crystal & symmetry & functional & remark & result \\
\hline
Zn(10$\bar{1}$0) contact to 1L-WSe$_{2}$ & - & r2SCAN+rVV10 with HSE06 band edges & this method failed a lab check: a barrier's change between two contacts, against spectra & electron injection barrier 0.880 eV; hole injection barrier 0.870 eV \\
Mo$_{2}$C on InP(110) & - & r2SCAN with HSE06 band edges & this method failed a lab check: a barrier's change between two contacts on one III–V crystal; this method failed a lab check: a barrier's change between two nitrides or other such compounds on Si or Ge & electron injection barrier 0.331 eV; hole injection barrier 1.00 eV \\
Al(100) [Fm$\bar{3}$m] on a Ta$_{3}$S$_{2}$(010) [Aem2] substrate, coincidence cell 2 & - & r2SCAN+rVV10 & - & work per unit area to separate the interface into two free surfaces 0.552 J/m²; closest atomic contact across the interface 2.32 Å; junction contact potential -0.632 eV \\
Ge$_{0.15625}$Si$_{0.84375}$–Ge$_{0.875}$Si$_{0.125}$ heterointerface, pseudomorphic on Ge(001) & - & HSE06 + spin-orbit coupling & - & CBM of Ge0.875Si0.125 relative to Ge0.15625Si0.84375 0.664 eV; VBM of Ge0.15625Si0.84375 relative to Ge0.875Si0.125 -0.363 eV; calculated band gap E$_{g}$ of Ge0.15625Si0.84375 0.510 eV; calculated band gap E$_{g}$ of Ge0.875Si0.125 0.811 eV \\
Im-3m Mo(111) on R-3m B(10-11), fit 2 & - & r2SCAN+rVV10 & this method failed a lab check: work of separation & work per unit area to separate the interface into two free surfaces 4.09 J/m² \\
NiGe(011) [Pnma]/CaMg$_{2}$N$_{2}$(10$\bar{1}$1) [P$\bar{3}$m1] contact & - & r2SCAN+rVV10 with HSE06 band edges & this method failed a lab check: a barrier's change between two metals on one substrate & electron injection barrier 1.48 eV; hole injection barrier 1.82 eV \\
LiO(0001) [P6$_{3}$/mmc]/Ba$_{2}$CaWO$_{6}$(101) [I4/m] heterojunction & - & r2SCAN+rVV10 with HSE06 band edges & - & VBM of LiO relative to Ba$_{2}$CaWO$_{6}$ 0.381 eV; CBM of LiO relative to Ba$_{2}$CaWO$_{6}$ 0.497 eV \\
FeGa3 & P42/mnm & r2SCAN & - & B$_{0}$ 118 GPa \\